* rhombohedral ZnGaPS (space group #160): phonons at Γ and the response to a field (r²SCAN+rVV10) low-frequency dielectric constant used as input to AMSET 9.9, polar phonon effective energy ħω_eff 44 meV